Sc3PdSn3 [C2/m] | r²SCAN | plasma energy: 2.43 eV | v_F,rms: 3.32 ×10⁵ m/s | product of resistivity and mean free path: 29.0 ×10⁻¹⁶ Ω m² | smallest principal plasma frequency: 2.13 eV | largest principal plasma frequency: 2.81 eV | ρ_0λ along the best axis: 22.5 ×10⁻¹⁶ Ω m²
Mo3S4 [P-1] | r²SCAN | plasma energy: 1.80 eV | v_F,rms: 2.85 ×10⁵ m/s | product of resistivity and mean free path: 47.3 ×10⁻¹⁶ Ω m² | smallest principal plasma frequency: 0.89 eV | largest principal plasma frequency: 2.56 eV | ρ_0λ along the best axis: 24.7 ×10⁻¹⁶ Ω m²
La3Co2Ge7 [Cmmm] | r²SCAN | plasma energy: 3.23 eV | v_F,rms: 3.84 ×10⁵ m/s | product of resistivity and mean free path: 20.3 ×10⁻¹⁶ Ω m² | smallest principal plasma frequency: 2.01 eV | largest principal plasma frequency: 3.88 eV | ρ_0λ along the best axis: 14.4 ×10⁻¹⁶ Ω m²
Tl2MnCr2Te6 [C2/m] | r2SCAN+rVV10 | plasma energy: 1.93 eV | v_F,rms: 3.45 ×10⁵ m/s | product of resistivity and mean free path: 49.2 ×10⁻¹⁶ Ω m² | smallest principal plasma frequency: 1.54 eV | largest principal plasma frequency: 2.20 eV | ρ_0λ along the best axis: 40.7 ×10⁻¹⁶ Ω m²
Ba5Cu2In [I4/mcm] | r²SCAN | plasma energy: 1.69 eV | v_F,rms: 2.22 ×10⁵ m/s | product of resistivity and mean free path: 41.5 ×10⁻¹⁶ Ω m² | smallest principal plasma frequency: 1.52 eV | largest principal plasma frequency: 1.77 eV | ρ_0λ along the best axis: 37.9 ×10⁻¹⁶ Ω m²
Sr3Ga3Si2 [Cmcm] | r²SCAN | plasma energy: 2.56 eV | v_F,rms: 4.29 ×10⁵ m/s | product of resistivity and mean free path: 36.9 ×10⁻¹⁶ Ω m² | smallest principal plasma frequency: 1.29 eV | largest principal plasma frequency: 3.71 eV | ρ_0λ along the best axis: 19.3 ×10⁻¹⁶ Ω m²
HfFeIrIn [F-43m] | r²SCAN | plasma energy: 1.80 eV | v_F,rms: 2.28 ×10⁵ m/s | product of resistivity and mean free path: 37.7 ×10⁻¹⁶ Ω m²
SrCoSn2 [Cmcm] | r²SCAN | plasma energy: 2.28 eV | v_F,rms: 3.66 ×10⁵ m/s | product of resistivity and mean free path: 37.2 ×10⁻¹⁶ Ω m² | smallest principal plasma frequency: 1.37 eV | largest principal plasma frequency: 2.69 eV | ρ_0λ along the best axis: 27.3 ×10⁻¹⁶ Ω m²
CaMg2Ga [P4/nmm] | r²SCAN | plasma energy: 4.60 eV | v_F,rms: 6.95 ×10⁵ m/s | product of resistivity and mean free path: 17.0 ×10⁻¹⁶ Ω m² | smallest principal plasma frequency: 1.69 eV | largest principal plasma frequency: 5.51 eV | ρ_0λ along the best axis: 11.9 ×10⁻¹⁶ Ω m²
Y8P3SeS4 [R-3m] | r²SCAN | plasma energy: 4.27 eV | v_F,rms: 6.78 ×10⁵ m/s | product of resistivity and mean free path: 19.4 ×10⁻¹⁶ Ω m² | smallest principal plasma frequency: 4.20 eV | largest principal plasma frequency: 4.39 eV | ρ_0λ along the best axis: 18.2 ×10⁻¹⁶ Ω m²
GdOs2Si2 [I4/mmm] | r²SCAN | plasma energy: 4.74 eV | v_F,rms: 5.22 ×10⁵ m/s | product of resistivity and mean free path: 12.2 ×10⁻¹⁶ Ω m² | smallest principal plasma frequency: 4.25 eV | largest principal plasma frequency: 5.60 eV | ρ_0λ along the best axis: 9.04 ×10⁻¹⁶ Ω m²
ZrAg2Zn [F-43m] | r²SCAN | plasma energy: 3.93 eV | v_F,rms: 5.17 ×10⁵ m/s | product of resistivity and mean free path: 17.3 ×10⁻¹⁶ Ω m²
La8RhGe5 [I-4] | r²SCAN | plasma energy: 0.87 eV | v_F,rms: 1.43 ×10⁵ m/s | product of resistivity and mean free path: 104 ×10⁻¹⁶ Ω m² | smallest principal plasma frequency: 0.56 eV | largest principal plasma frequency: 1.28 eV | ρ_0λ along the best axis: 54.9 ×10⁻¹⁶ Ω m²
Nb2GeSiSb2 [P-4m2] | r²SCAN | plasma energy: 2.24 eV | v_F,rms: 4.55 ×10⁵ m/s | product of resistivity and mean free path: 47.8 ×10⁻¹⁶ Ω m² | smallest principal plasma frequency: 2.14 eV | largest principal plasma frequency: 2.28 eV | ρ_0λ along the best axis: 44.1 ×10⁻¹⁶ Ω m²
NiVO4 [C2/m] | r2SCAN+U | plasma energy: 1.07 eV | v_F,rms: 1.57 ×10⁵ m/s | product of resistivity and mean free path: 96.0 ×10⁻¹⁶ Ω m² | smallest principal plasma frequency: 0.46 eV | largest principal plasma frequency: 1.63 eV | ρ_0λ along the best axis: 53.7 ×10⁻¹⁶ Ω m²
Mg2Rh5AuB2 [P4/mbm] | r²SCAN | plasma energy: 4.38 eV | v_F,rms: 4.97 ×10⁵ m/s | product of resistivity and mean free path: 13.7 ×10⁻¹⁶ Ω m² | smallest principal plasma frequency: 2.26 eV | largest principal plasma frequency: 6.88 eV | ρ_0λ along the best axis: 5.91 ×10⁻¹⁶ Ω m²
BaRhGe [P4/nmm] | r2SCAN+rVV10 | plasma energy: 2.48 eV | v_F,rms: 3.94 ×10⁵ m/s | product of resistivity and mean free path: 32.8 ×10⁻¹⁶ Ω m² | smallest principal plasma frequency: 1.61 eV | largest principal plasma frequency: 2.82 eV | ρ_0λ along the best axis: 25.9 ×10⁻¹⁶ Ω m²
CaY3Se4 [I4/mmm] | r²SCAN | plasma energy: 4.86 eV | v_F,rms: 7.60 ×10⁵ m/s | product of resistivity and mean free path: 16.9 ×10⁻¹⁶ Ω m² | smallest principal plasma frequency: 3.15 eV | largest principal plasma frequency: 5.52 eV | ρ_0λ along the best axis: 13.4 ×10⁻¹⁶ Ω m²
SrRhIrP2 [I-4m2] | r²SCAN | plasma energy: 4.46 eV | v_F,rms: 6.06 ×10⁵ m/s | product of resistivity and mean free path: 15.5 ×10⁻¹⁶ Ω m² | smallest principal plasma frequency: 4.40 eV | largest principal plasma frequency: 4.49 eV | ρ_0λ along the best axis: 15.3 ×10⁻¹⁶ Ω m²
Zr4NiGa [I422] | r²SCAN | plasma energy: 2.77 eV | v_F,rms: 2.19 ×10⁵ m/s | product of resistivity and mean free path: 16.2 ×10⁻¹⁶ Ω m² | smallest principal plasma frequency: 2.41 eV | largest principal plasma frequency: 3.38 eV | ρ_0λ along the best axis: 12.3 ×10⁻¹⁶ Ω m²
Zr2Au3Al5 [Cmc21] | r²SCAN | plasma energy: 1.50 eV | v_F,rms: 2.40 ×10⁵ m/s | product of resistivity and mean free path: 58.4 ×10⁻¹⁶ Ω m² | smallest principal plasma frequency: 0.91 eV | largest principal plasma frequency: 1.81 eV | ρ_0λ along the best axis: 39.4 ×10⁻¹⁶ Ω m²
CaLaMgZn [P4mm] | r²SCAN | plasma energy: 3.24 eV | v_F,rms: 3.56 ×10⁵ m/s | product of resistivity and mean free path: 18.5 ×10⁻¹⁶ Ω m² | smallest principal plasma frequency: 2.90 eV | largest principal plasma frequency: 3.40 eV | ρ_0λ along the best axis: 16.5 ×10⁻¹⁶ Ω m²
YMg2Ir [Pnma] | r²SCAN | plasma energy: 2.45 eV | v_F,rms: 2.80 ×10⁵ m/s | product of resistivity and mean free path: 25.6 ×10⁻¹⁶ Ω m² | smallest principal plasma frequency: 2.30 eV | largest principal plasma frequency: 2.68 eV | ρ_0λ along the best axis: 21.7 ×10⁻¹⁶ Ω m²
HfWAl6 [P4/mmm] | r²SCAN | plasma energy: 2.88 eV | v_F,rms: 3.84 ×10⁵ m/s | product of resistivity and mean free path: 25.0 ×10⁻¹⁶ Ω m² | smallest principal plasma frequency: 2.48 eV | largest principal plasma frequency: 3.07 eV | ρ_0λ along the best axis: 22.1 ×10⁻¹⁶ Ω m²
La2NiPt3Si4 [P-4m2] | r²SCAN | plasma energy: 4.31 eV | v_F,rms: 4.75 ×10⁵ m/s | product of resistivity and mean free path: 13.4 ×10⁻¹⁶ Ω m² | smallest principal plasma frequency: 2.36 eV | largest principal plasma frequency: 5.01 eV | ρ_0λ along the best axis: 10.0 ×10⁻¹⁶ Ω m²
MgHfZn11 [C2/m] | r²SCAN | plasma energy: 4.93 eV | v_F,rms: 7.87 ×10⁵ m/s | product of resistivity and mean free path: 17.6 ×10⁻¹⁶ Ω m² | smallest principal plasma frequency: 4.51 eV | largest principal plasma frequency: 5.47 eV | ρ_0λ along the best axis: 14.6 ×10⁻¹⁶ Ω m²
Tl2CaPaS4 [P2/m] | r2SCAN+rVV10 | plasma energy: 1.17 eV | v_F,rms: 2.60 ×10⁵ m/s | product of resistivity and mean free path: 111 ×10⁻¹⁶ Ω m² | smallest principal plasma frequency: 0.08 eV | largest principal plasma frequency: 1.91 eV | ρ_0λ along the best axis: 47.2 ×10⁻¹⁶ Ω m²
Y2Ru12Si7 [P-6] | r²SCAN | plasma energy: 2.00 eV | v_F,rms: 1.56 ×10⁵ m/s | product of resistivity and mean free path: 21.1 ×10⁻¹⁶ Ω m² | smallest principal plasma frequency: 1.24 eV | largest principal plasma frequency: 3.00 eV | ρ_0λ along the best axis: 10.4 ×10⁻¹⁶ Ω m²
CoNi2Zn4 [I4/mmm] | r²SCAN | plasma energy: 3.77 eV | v_F,rms: 4.49 ×10⁵ m/s | product of resistivity and mean free path: 16.7 ×10⁻¹⁶ Ω m² | smallest principal plasma frequency: 3.23 eV | largest principal plasma frequency: 4.67 eV | ρ_0λ along the best axis: 10.9 ×10⁻¹⁶ Ω m²
NpCo2Ge2 [I4/mmm] | r²SCAN | plasma energy: 3.06 eV | v_F,rms: 3.40 ×10⁵ m/s | product of resistivity and mean free path: 18.6 ×10⁻¹⁶ Ω m² | smallest principal plasma frequency: 2.85 eV | largest principal plasma frequency: 3.44 eV | ρ_0λ along the best axis: 15.2 ×10⁻¹⁶ Ω m²
MgRuPtGa [Pmmm] | r²SCAN | plasma energy: 5.25 eV | v_F,rms: 7.02 ×10⁵ m/s | product of resistivity and mean free path: 13.0 ×10⁻¹⁶ Ω m² | smallest principal plasma frequency: 3.82 eV | largest principal plasma frequency: 5.97 eV | ρ_0λ along the best axis: 10.5 ×10⁻¹⁶ Ω m²
Cu3AsSeS3 [Cm] | r²SCAN | plasma energy: 0.81 eV | v_F,rms: 2.36 ×10⁵ m/s | product of resistivity and mean free path: 189 ×10⁻¹⁶ Ω m² | smallest principal plasma frequency: 0.77 eV | largest principal plasma frequency: 0.84 eV | ρ_0λ along the best axis: 177 ×10⁻¹⁶ Ω m²